Crystal	System	Method	Shortest Hg–Al interatomic distance involving the solute [Å]	V_Voronoi of the Hg solute [Å³]
Al (fcc) sigma-9 (221)[11̄0] symmetric tilt boundary containing Hg	most stable site, one solute atom per 0.96 nm²	r²SCAN	2.70	18.1